We ran PBE on ErTbNi2Al8 (space group Cmmm, No. 65) and found that its lattice constant a is 11.57 Å, its lattice constant b is 17.79 Å and its lattice constant c is 4.054 Å.
When w-aluminium nitride is calculated with revPBE+D3(BJ), the mean electron effective mass is 0.38 electron masses.
We ran PET-OMat-S (machine-learned potential) on Ti4Si3Ge (space group Pmmm, No. 47) and found that its volume is 15.1 Å³ per atom.
When Pt3HgO6 (space group Cmmm) is calculated with PBEsol, the lowest optical phonon at the zone centre (negative if imaginary) is 71.53 cm⁻¹.
We ran SevenNet-l3i5 (machine-learned potential) on TaSiC2 (space group P3m1) (remark: without LO-TO splitting) and found that its highest zone-center phonon frequency is 828 cm⁻¹.
We ran PBEsol on Hf2VTiN4 (space group Cmmm) and found that its net magnetic moment is 0.12 μB per atom.
When Ta4WC5 (space group I4/m) (+3% uniaxial strain along [001]) is calculated with PBE, the mean transverse strain is -0.548 %.
When ZrGeO4 (space group Pmmm) is calculated with MACE-MPA-0 (machine-learned potential), the shear modulus (Hill average) is 90.80 GPa, the Young's modulus (Hill average) is 235.4 GPa, the Poisson's ratio (Hill average) is 0.296, the longitudinal speed of sound in a polycrystal is 7.618 km/s, the transverse speed of sound in a polycrystal is 4.098 km/s and the elastic Debye temperature is 600.7 K.
We ran PET-MAD-S 1.6+D3(BJ) (machine-learned potential) on InGaAlSb3 (space group P3m1, No. 156) and found that its volume is 30.6 Å³ per atom.
When TaNbO5 (space group Pmm2, No. 25) (-3% [001] uniaxial strain, lateral dimensions fixed) is calculated with PBE, the mean electron effective mass is 0.53 electron masses.
When LiZn3B (space group P6/mmm, No. 191) (at a pressure of 6 GPa) is calculated with PBEsol (remark: doubtful), the density of states within about 0.2 eV of the Fermi level is 0.236 states/eV per atom.
When SiGe11 (space group P3m1) is calculated with PBEsol (remark: without LO-TO splitting), the highest zone-center phonon frequency is 380 cm⁻¹.
When FeCoPtNi (space group Pmmm, No. 47) ([010] axis strained uniaxially by -2%) is calculated with EAM (force field), the volume is 11.7 Å³ per atom.
When Ga2PSb (space group R3m, No. 160) is calculated with PBE, the density of states within about 0.4 eV of the Fermi level is 0.068 states/eV per atom.
We ran r²SCAN on MnPtF4 (space group I4/mcm, No. 140) and found that its net magnetic moment is 0.00 μB per atom.
When FeNiPBr (space group P3m1, No. 156) is calculated with PBEsol, the density is 6.563 g/cm³, the mean distance to the nearest neighbour is 2.320 Å, the lattice constant a is 3.272 Å, the lattice constant c is 6.149 Å and the mean distance from the P site to its 6 nearest neighbours is 2.239 Å.